First-principles data

FeRuPd6Ni4 [C2/m] was studied in PBEsol+DMFT, where its largest lasting moment of a d shell in the paramagnet equals 2.994 μB and its largest instantaneous moment of a d shell equals 3.101 μB.